Computed values

cobalt disilicide [Fm-3m], free-standing 1.23 nm thick (111) film, 12-atomic-layer slab, Si-terminated on both sides, unrelaxed spacing of 0.77 Å to the subsurface Co layer, ordered O adlayer of 8.2 atoms/nm² on the top surface; r2SCAN; relaxed interlayer spacing (layers 1 and 2 from the top): 0.757 Å; relaxed interlayer spacing (layers 2 and 3 from the top): 0.819 Å; relaxed interlayer spacing (layers 3 and 4 from the top): 1.473 Å
Ru [P63/mmc], free-standing 2.99 nm thick (0001) film, 14 atomic layers, with 7.9 O atoms/nm² adsorbed in an ordered layer on the top face; r2SCAN; relaxed interlayer spacing (layers 1 and 2 from the top): 2.118 Å; relaxed interlayer spacing (layers 2 and 3 from the top): 2.149 Å; relaxed interlayer spacing (layers 3 and 4 from the top): 2.136 Å